| formula | space group | system | functional | d_NN(P) at the dislocation core, q = -1 [Å] | Löwdin Q(P), core site, charge state -1 [e] | Hirshfeld moment on the P atom at the dislocation core (q = -1) [Bohr magnetons] | distance from the dislocation core center to the most stable site, q = -1 [Å] | Voronoi excess volume, before segregation, of its most favourable core site at charge -1 [%] |
|---|---|---|---|---|---|---|---|---|
| cubic GaAs (gallium arsenide) | F-43m | Ga-site P at the 90° As-core Shockley partial, Burgers vector 1/6⟨112⟩, line along ⟨110⟩, glide plane (111), core structure: glide set, with the double-period reconstruction, one defect per 16.0 Å of line | DFT (r2SCAN) | 2.32 | 0.20 | 0.01 | 4.3 | -2.2 |